Simulation summary

We ran r²SCAN on ScTiV2Ge2 in No. 99 and found that its mean atomic volume is 16.0 Å³/atom.